Relaxed structures from a DFT study of the reaction SiHCl3* → SiCl3* + H* on Si-terminated tetragonal WSi2(112) precovered with 8.0 Cl per nm²

They can include metastable forms and reference structures, such as a clean host or a free molecule. Learned potentials proposed many of the starting structures, and made any amorphous part.

A slab (Cl10Si60W24), relaxed in rev-vdW-DF2 with the first 48 atoms held:
94
Lattice="12.8777 0 0 -3.2607 9.6582 0 0 0 25" pbc="T T F"
Si 3.079 3.092 6
Si 9.518 3.092 6
Si -0.154 6.311 6
Si 6.285 6.311 6
Si 3.051 9.531 6
Si 9.49 9.531 6
Si 5.51 2.3 6.67
Si 11.949 2.3 6.67
Si 2.276 5.519 6.67
Si 8.715 5.519 6.67
Si -0.957 8.739 6.67
Si 5.482 8.739 6.67
W 1.479 1.485 7.322
W 7.918 1.485 7.322
W 4.685 4.705 7.322
W 11.124 4.705 7.322
W 1.451 7.924 7.322
W 7.89 7.924 7.322
Si 3.887 0.671 7.973
Si 10.326 0.671 7.973
Si 0.654 3.89 7.973
Si 7.093 3.89 7.973
Si 3.86 7.109 7.973
Si 10.299 7.109 7.973
Si 3.085 3.098 8.643
Si 9.524 3.098 8.643
Si -0.148 6.317 8.643
Si 6.29 6.317 8.643
Si 3.057 9.537 8.643
Si 9.496 9.537 8.643
W 5.493 2.283 9.294
W 11.932 2.283 9.294
W 2.26 5.503 9.294
W 8.699 5.503 9.294
W -0.973 8.722 9.294
W 5.465 8.722 9.294
Si 1.462 1.468 9.946
Si 7.901 1.468 9.946
Si 4.668 4.688 9.946
Si 11.107 4.688 9.946
Si 1.435 7.907 9.946
Si 7.874 7.907 9.946
Si 3.893 0.676 10.616
Si 10.332 0.676 10.616
Si 0.66 3.896 10.616
Si 7.099 3.896 10.616
Si 3.866 7.115 10.616
Si 10.304 7.115 10.616
W 9.473 9.51 11.218
W 3.084 3.095 11.298
W 9.495 3.076 11.25
W -0.152 6.324 11.254
W 6.283 6.308 11.25
W 3.049 9.536 11.279
Si 5.511 2.281 11.881
Si 8.777 5.445 11.894
Si 2.278 5.5 11.88
Si 5.481 8.713 11.921
Si -1.001 8.77 11.873
Si 11.945 2.302 11.995
Si 4.724 4.743 12.591
Si 7.85 8.052 12.607
Si 1.41 1.454 12.739
Si 7.885 1.486 12.741
Si 1.447 7.922 12.699
Si 11.102 4.697 12.782
W 3.89 0.666 13.237
W 10.352 0.701 13.234
W 7.062 3.941 13.192
W 0.721 3.95 13.201
W 3.886 7.13 13.206
W 10.35 7.153 13.184
Si -0.152 6.248 13.788
Si 9.579 9.545 13.82
Si 9.859 3.048 13.855
Si 3.095 3.138 13.942
Si 2.971 9.548 13.883
Si 7.994 6.231 14.031
Si 2.274 5.665 14.365
Si 5.393 2.548 14.47
Si 5.738 5.962 14.531
Si -0.619 8.457 14.471
Si 5.286 9.083 14.545
Cl 8.297 3.478 15.326
Si 11.284 1.314 15.508
Cl 2.748 1.531 15.529
Cl -0.108 3.103 15.457
Cl 9.584 6.428 15.568
Cl 5.725 2.142 16.503
Cl -0.483 8.192 16.548
Cl 5.539 5.577 16.578
Cl 5.116 8.986 16.62
Cl 9.177 9.591 16.648
Cl 10.31 2.132 17.181
